RPBE + Boltzmann transport gives LaCu2Si2 (I4/mmm) (remark: the same calculation in r2SCAN missed its lab check) an EMFP at 295 K, ∥ a (ρλ product / phonon-limited resistivity) of 13.6 nm, a c-axis electron mean free path at 295 K, ρλ/ρph of 12.4 nm, a current-weighted electron mean free path along the a axis at 295 K of 14.4 nm and a c-axis electron mean free path at 295 K (current-weighted average) of 13.4 nm.